Computed values

As measured, Si (Fd-3m) has a bulk modulus of 97.83 GPa (single crystal, from single-crystal elastic constants). spline MEAM (force field) predicts that diamond cubic Si has a bulk modulus of 100 GPa.
MACE-MPA-0 (machine-learned potential) predicts that orthorhombic Al2Ga2Bi2Se9 (Pbam) has a bulk modulus of 26 GPa.
PBE gives rhombohedral MoWTaN3 (R3) a bulk modulus of 351 GPa.
MACE-MPA-0 (machine-learned potential) gives YSc2N3 (Cmcm) a bulk modulus of 187 GPa.